DFT results

compound  symmetry  case  theory  result
LaAgF4  P4/mmm  -  PBEsol  elastic stiffness c33 93.91 GPa; elastic stiffness c44 11.77 GPa; VRH Poisson's ratio 0.368; longitudinal sound speed in the polycrystalline material 4.261 km/s; vt (polycrystal) 1.946 km/s; ΘD (elastic) 261.5 K
NiMoF6  R-3  -  r2SCAN  elastic stiffness c33 100.0 GPa; elastic stiffness c44 47.76 GPa; highest spin moment of any atom 1.732 Bohr magnetons; VRH Poisson's ratio 0.174; longitudinal sound speed in the polycrystalline material 4.106 km/s; vt (polycrystal) 2.580 km/s
Hf4GaGeB2  P-6m2  using the Hf4GaGeC2 cell parameters  PBEsol  elastic stiffness c33 258.7 GPa; elastic stiffness c44 108.1 GPa; VRH Poisson's ratio 0.280; longitudinal sound speed in the polycrystalline material 4.903 km/s; vt (polycrystal) 2.709 km/s; ΘD (elastic) 358.8 K
Na3ScCl6  R-3  -  PBEsol  elastic stiffness c33 38.84 GPa; elastic stiffness c44 12.88 GPa; VRH Poisson's ratio 0.306; longitudinal sound speed in the polycrystalline material 4.141 km/s; vt (polycrystal) 2.191 km/s; ΘD (elastic) 251.0 K
RbKSnCl6  I-4  -  r2SCAN  elastic stiffness c33 17.59 GPa; elastic stiffness c44 5.45 GPa; VRH Poisson's ratio 0.323; longitudinal sound speed in the polycrystalline material 2.685 km/s; vt (polycrystal) 1.374 km/s; ΘD (elastic) 149.6 K
MoTi4N5  I4/mmm  using the HfTi4N5 cell parameters  r2SCAN  elastic stiffness c33 521.2 GPa; elastic stiffness c44 113.2 GPa; VRH Poisson's ratio 0.257; longitudinal sound speed in the polycrystalline material 8.772 km/s; vt (polycrystal) 5.017 km/s; ΘD (elastic) 770.4 K
VRh7  P-6m2  -  r2SCAN  elastic stiffness c33 514.0 GPa; elastic stiffness c44 87.80 GPa; VRH Poisson's ratio 0.311; longitudinal sound speed in the polycrystalline material 6.120 km/s; vt (polycrystal) 3.203 km/s; ΘD (elastic) 447.0 K
Ti6Ge2Pt  P-62m  using the Ti6Ge2Si cell parameters  PBEsol  elastic stiffness c33 163.1 GPa; elastic stiffness c44 89.61 GPa; VRH Poisson's ratio 0.337; longitudinal sound speed in the polycrystalline material 5.724 km/s; vt (polycrystal) 2.841 km/s; ΘD (elastic) 379.2 K
Mo3GaC2  P63/mmc  on the lattice of Cr3GaC2  r2SCAN  elastic stiffness c33 564.1 GPa; elastic stiffness c44 267.0 GPa; VRH Poisson's ratio 0.332; longitudinal sound speed in the polycrystalline material 8.124 km/s; vt (polycrystal) 4.078 km/s; ΘD (elastic) 616.6 K
ZrHfSnSe6  P3m1  -  BEEF-vdW  elastic stiffness c33 14.61 GPa; elastic stiffness c44 3.13 GPa; VRH Poisson's ratio 0.234
TiWIr6  P-6m2  -  r2SCAN  elastic stiffness c33 704.4 GPa; elastic stiffness c44 175.2 GPa; VRH Poisson's ratio 0.253; longitudinal sound speed in the polycrystalline material 5.596 km/s; vt (polycrystal) 3.219 km/s; ΘD (elastic) 438.0 K
CsLiGeF6  P312  -  PBEsol  elastic stiffness c33 51.79 GPa; elastic stiffness c44 13.12 GPa; VRH Poisson's ratio 0.306; longitudinal sound speed in the polycrystalline material 3.514 km/s; vt (polycrystal) 1.857 km/s; ΘD (elastic) 241.8 K
SrLaRu2Si2  P4mm  -  PBEsol  elastic stiffness c33 40.28 GPa; elastic stiffness c44 26.97 GPa; VRH Poisson's ratio 0.214; longitudinal sound speed in the polycrystalline material 4.168 km/s; vt (polycrystal) 2.514 km/s; ΘD (elastic) 297.7 K
BaZnBiH  P3m1  -  PBEsol  elastic stiffness c33 52.15 GPa; elastic stiffness c44 32.10 GPa; VRH Poisson's ratio 0.215; longitudinal sound speed in the polycrystalline material 3.334 km/s; vt (polycrystal) 2.009 km/s; ΘD (elastic) 230.6 K
HfPd2O6  P-31m  -  HSE06  elastic stiffness c33 265.3 GPa; elastic stiffness c44 152.2 GPa; VRH Poisson's ratio 0.299; longitudinal sound speed in the polycrystalline material 6.824 km/s; vt (polycrystal) 3.651 km/s; ΘD (elastic) 546.1 K
CaZnGe  P63/mmc  -  HSE06  elastic stiffness c33 64.31 GPa; elastic stiffness c44 37.78 GPa; VRH Poisson's ratio 0.172; longitudinal sound speed in the polycrystalline material 5.007 km/s; vt (polycrystal) 3.150 km/s; ΘD (elastic) 368.3 K